Computed values

compound & symmetry & method & mean Sr Bader volume [Å^3] & mean Pd Bader volume [Å^3] & mean In Bader volume [Å^3] \\
\hline
SrPd$_4$In$_2$ & I4/mcm, No. 140 & DFT (r2SCAN) & 19.7 & 20.5 & 20.0 \\